First-principles data

tetragonal CoNi₂Ga [P4/mmm], -3% biaxial strain in the (001) plane, other dimensions held
functional: HSE06 hybrid DFT
density of electronic states g(E) within roughly 0.2 eV on either side of the Fermi level: 0.333 states/eV per atom
spin polarization P close to the Fermi level: -20.04 %
max. atomic spin moment ms: 2.013 μB
ΔE vs. the undeformed cell: 23.92 meV atom⁻¹
mean in-plane stress σ∥ (positive = tensile): -11.71 GPa

cubic VNi₇ [Fm-3m], +3% biaxial strain in the (001) plane
functional: AM05+SOC
density of electronic states g(E) within roughly 0.2 eV on either side of the Fermi level: 1.306 states/eV per atom
max. atomic spin moment ms: 0.520 μB
maximum absolute m_orb over all atomic sites: 0.066 μB

half-Heusler MgCuSb [F-43m]
functional: DFT-LDA
density of electronic states g(E) within roughly 0.2 eV on either side of the Fermi level: 0.151 states/eV per atom
mean carrier speed at the Fermi energy: 6.752 10⁵ m/s

rhombohedral Ag₃CuSe₂ [R32], -0.5% biaxial strain in the (11-20) plane
functional: vdW-DF-C09
density of electronic states g(E) within roughly 0.2 eV on either side of the Fermi level: 0.055 states/eV per atom
ΔE vs. the undeformed cell: 0.185 meV atom⁻¹
mean in-plane stress σ∥ (positive = tensile): -0.317 GPa

hexagonal EuNi₅ [P6/mmm]
functional: PBEsol+SOC
density of electronic states g(E) within roughly 0.2 eV on either side of the Fermi level: 1.935 states/eV per atom
max. atomic spin moment ms: 6.328 μB
maximum absolute m_orb over all atomic sites: 0.776 μB

orthorhombic YCo [Cmcm], -1% uniaxial strain along [100]
functional: r2SCAN meta-GGA
density of electronic states g(E) within roughly 0.2 eV on either side of the Fermi level: 0.942 states/eV per atom
mean carrier speed at the Fermi energy: 1.843 10⁵ m/s
ΔE vs. the undeformed cell: 0.219 meV atom⁻¹
tension-positive uniaxial stress: -0.568 GPa

monoclinic Ba₂CdAuZn₄ [Pm], on the lattice of Ca2CdAuZn4
functional: rMS-RPBEl
density of electronic states g(E) within roughly 0.2 eV on either side of the Fermi level: 0.506 states/eV per atom

cubic TaPt₃ [Fm-3m]
functional: r2SCAN meta-GGA
density of electronic states g(E) within roughly 0.2 eV on either side of the Fermi level: 0.740 states/eV per atom
mean carrier speed at the Fermi energy: 4.795 10⁵ m/s

Ti3Sn [Pm-3m]
functional: r2SCAN meta-GGA
density of electronic states g(E) within roughly 0.2 eV on either side of the Fermi level: 1.226 states/eV per atom
Voigt–Reuss–Hill shear modulus: 50.00 GPa
VRH-averaged elastic modulus E: 131.9 GPa
C11: 144.7 GPa
C12: 109.5 GPa
C44: 97.20 GPa

tetragonal MgScAl₆ [P4/mmm], +1% biaxial strain in the (001) plane, other dimensions held
functional: MS-B86bl
density of electronic states g(E) within roughly 0.2 eV on either side of the Fermi level: 0.421 states/eV per atom
ΔE vs. the undeformed cell: 2.699 meV atom⁻¹
mean in-plane stress σ∥ (positive = tensile): 1.827 GPa

hexagonal ZrNi₂Sn [P6₃/mmc], on the lattice of ZrNi2Ge
functional: GGA-PBEsol
density of electronic states g(E) within roughly 0.2 eV on either side of the Fermi level: 0.714 states/eV per atom

rhombohedral TaS₂ [R-3m]
functional: r2SCAN+D3(BJ)
density of electronic states g(E) within roughly 0.2 eV on either side of the Fermi level: 0.507 states/eV per atom

PdZn2 [C2/m]
functional: GGA-PBEsol
density of electronic states g(E) within roughly 0.2 eV on either side of the Fermi level: 0.336 states/eV per atom

rhombohedral NiCo₃Ge₃Si [R3], -2.4% biaxial strain in the (10-10) plane, other dimensions held
functional: HSE12s
density of electronic states g(E) within roughly 0.2 eV on either side of the Fermi level: 0.255 states/eV per atom
ΔE vs. the undeformed cell: 19.17 meV atom⁻¹
mean in-plane stress σ∥ (positive = tensile): -12.07 GPa

tetragonal Mn₄Co₅ [I4/mmm], +3.6% uniaxial strain along [100]
functional: GGA-PBEsol
density of electronic states g(E) within roughly 0.2 eV on either side of the Fermi level: 1.384 states/eV per atom
spin polarization P close to the Fermi level: 19.02 %
max. atomic spin moment ms: 2.373 μB
ΔE vs. the undeformed cell: 5.954 meV atom⁻¹
tension-positive uniaxial stress: 4.745 GPa

cubic K₂BiRuO₆ [Fm-3m], on the lattice of K2NbRuO6
functional: MS2
density of electronic states g(E) within roughly 0.2 eV on either side of the Fermi level: 0.192 states/eV per atom
spin polarization P close to the Fermi level: 84.42 %
max. atomic spin moment ms: 1.831 μB